Simulation summary

* 4H-SiC, Sc<sub>Si</sub>–O<sub>i</sub>, 4H polytype, charge -1, Cs symmetry: DFT (r2SCAN) oxygen–carbon bond distance in the defect center 1.411 Å, total spin moment m<sub>spin</sub> 0 μ_B
* hydroxyl-covered monoclinic ZrO<sub>2</sub>(-111) with a bridging OH density of 4.5 × 10¹⁴ cm⁻², O atom (bonded to C, and to Zr of the surface) of intact adsorbed CoCp(CO)2, coverage 0.75 per nm²: r2SCAN+rVV10 bond length d(O-C) 1.16 Å, d(O–Zr_surf) 2.68 Å, height h above the top non-H atom of the adsorbate-free slab 1.4 Å
* clean m-HfO<sub>2</sub>(001), O atom (bonded to C, and to Hf of the surface) of intact adsorbed CO, coverage 0.95 per nm²: r2SCAN+rVV10 (remark: the surface is metastable, as it has a lower form; a bond of the surface opens) bond length d(O-C) 1.27 Å, d(O–Hf_surf) 2.10 Å, height h above the top non-H atom of the adsorbate-free slab 0.5 Å